Calculated properties

| Compound | Space group | System | Method | Remark | Result |
|---|---|---|---|---|---|
| La5 Mg6 Sr1 | - | thin (001)-oriented layer, film thickness ~8 Å, {110}-oriented with respect to the parent cubic axes, Lu in place of the outermost La | HISS | - | work function 3.40 eV |
| ordered MoSe0.5Te1.5 | #10 | substitutional phosphorus on the selenium site, on 1 of 4 sublattice sites | MACE-MPA-0 (machine-learned potential) | doubtful: it includes the strain energy of another functional's geometry | substitution energy 0.99 eV |
| Mn2CoIn | F-43m | Pb substituting for In, 1 in 8 | DFT-PBEsol | doubtful | lattice constant a 5.975 Å; mean distance from the doped site to its 8 nearest neighbours 2.610 Å; change in volume per atom 0.750 % |
| stannite-type copper zinc tin selenide | - | substitutional cobalt on the copper site, on 1 of 8 sublattice sites | AM05+U | doubtful: the moment doesn't fit the electron count, so bands are partly filled on this k-mesh | net spin moment of the cell 2.522 μB; largest spin moment on one atom 2.407 μB |
| Zr3TiSe8 | R-3m | - | HISS | - | calculated band gap 0.94 eV |
| Cu4 Ga1 O8 Y3 | #12 | - | DFT-PBEsol | - | electron effective mass 0.68 m_e |
| Ag1 Cl6 K2 V1 | #164 | (10-10) surface plane, film thickness 5.9 Å | DFT-PBEsol | - | surface energy 0.09 J/m2 |
| F6 Mn1 Sr1 | #166 | (11-20) surface plane, film thickness 3.6 Å | hybrid DFT (HSE06) | - | mean distance to the nearest neighbour 1.896 Å; distance between the film's outermost nuclei 2.473 Å; shortest distance between two atoms 1.802 Å |
| ordered Hf0.5Ti1.5CN | #99 | - | MS1 | doubtful: it includes the strain energy of another functional's geometry | formation energy -1.32 eV/atom |
| Co2 Pd1 Sc3 | #123 | (110) surface plane, film thickness 6.7 Å | DFT-PBEsol | - | work function 3.93 eV |
| C3 Hf2 N1 Ti2 | #166 | neutral missing hafnium atom, calculated in a cell of 32 atoms | rev-vdW-DF2 | - | density of states within about 0.4 eV of the Fermi level 0.268 states/eV per atom |
| O4 W1 Y1 | #65 | - | vdW-DF-C09 | - | density of states within about 0.4 eV of the Fermi level 0.429 states/eV per atom |
| O6 Th1 Zr2 | #12 | - | SevenNet-0 (machine-learned potential) | - | shear modulus (Hill average) 51.02 GPa; Young's modulus (Hill average) 134.7 GPa; highest zone-centre vibration of the computed cell 686.1 cm⁻¹; Poisson's ratio (Hill average) 0.320; longitudinal speed of sound in a polycrystal 5.556 km/s; transverse speed of sound in a polycrystal 2.857 km/s |
| Pt3Ni4 | R-3m | - | PET-OMat-S (machine-learned potential) | - | elastic constant C44 38.93 GPa; Poisson's ratio (Hill average) 0.360; longitudinal speed of sound in a polycrystal 4.548 km/s; transverse speed of sound in a polycrystal 2.125 km/s; elastic Debye temperature 301.3 K |
| Co1 Cr8 | #139 | - | MACE-MPA-0 (machine-learned potential) | - | formation energy 0.07 eV/atom |
| In1 Mg1 Zr2 | #123 | - | SOGGA | - | density of states within about 0.4 eV of the Fermi level 0.853 states/eV per atom |
| Al1 Au1 Ti1 | #216 | - | PET-OMat-S+D3(BJ) (machine-learned potential) | - | longitudinal speed of sound in a polycrystal 4.916 km/s; transverse speed of sound in a polycrystal 2.635 km/s; elastic Debye temperature 332.7 K |
| NbSe2Cl2 | P-1 | sheet, 2 layers | rev-vdW-DF2 | - | ionization potential 5.36 eV |
| Pd2 Rh5 Ru1 | #139 | - | r²SCAN+D3(BJ) | - | density of states within about 0.4 eV of the Fermi level 1.234 states/eV per atom |
| B1 magnesium selenide | - | substitutional vanadium on the magnesium site, on 1 of 16 sublattice sites | PBEsol+DMFT | - | largest lasting moment of a d shell in the paramagnet 2.991 μB; largest instantaneous moment of a d shell 3.090 μB |
| Al1 In2 P3 | #6 | - | hybrid DFT (HSE06) | - | calculated widest gap near the Fermi level 2.104 eV; calculated gap between filled and empty levels 2.104 eV |
| chalcopyrite copper indium ditelluride | - | substitutional silicon on the copper site, on 1 of 8 sublattice sites | DFT-PBEsol | - | substitution energy 2.44 eV |
| K1 P1 Se5 Ti1 | #12 | - | hybrid DFT (HSE06) | - | lattice constant a 18.87 Å; lattice constant b 7.424 Å; lattice constant c 6.899 Å; density 3.564 g/cm³; mean distance to the nearest neighbour 2.405 Å; β of the conventional cell 98.51 ° |
| Hg3 S2 Se1 | #9 | (010) surface plane, film thickness 6.3 Å | r²SCAN+D3(BJ)-ATM | - | electron affinity 4.57 eV |
| Cr1 Mo4 Ta3 | #123 | - | DFT-PBEsol | - | density of states within about 0.2 eV of the Fermi level 0.541 states/eV per atom; shear modulus (Hill average) 102.2 GPa; Young's modulus (Hill average) 270.3 GPa; elastic constant C11 436.4 GPa; elastic constant C12 161.4 GPa; elastic constant C13 160.8 GPa |
| Ni5 Sc4 Zr1 | #123 | (101) surface plane, film thickness 12.2 Å | DFT-PBEsol | - | surface energy 2.00 J/m2 |
| B4NP2As | Cm | Zn substituting for B (next to 3 As and 1 P), 1 in 16 | SevenNet-0 (machine-learned potential) | doubtful: it relaxed to a cell whose proportions differ from the given one's by over 8% | substitution energy 1.00 eV |
| Ga5 Hf1 Ir6 | #71 | neutral hydrogen in an interstitial position, calculated in a cell of 24 atoms | hybrid DFT (HSE06) | - | density of states within about 0.4 eV of the Fermi level 0.195 states/eV per atom |
| Al1 Ba2 Ca1 Ga1 P4 | #8 | - | DFT-PBEsol | - | energy of mixing from Ba2CaAl2P4 and Ba2CaGa2P4 in the C2/m structure 0.899 meV/atom |
| B1 Co1 N1 Sc1 | #129 | substitutional bismuth on the scandium site, on 1 of 8 sublattice sites | optB86b-vdW | - | density of states within about 0.4 eV of the Fermi level 0.348 states/eV per atom |
| LaPd4In2 | I4/mmm | (101) surface, 4.4 Å film | DFT (r2SCAN) | - | surface energy 1.10 J/m2 |
| Ir1 Na1 S2 | #164 | (10-10) surface plane, film thickness 12.6 Å | SCAN | - | electron affinity 4.08 eV |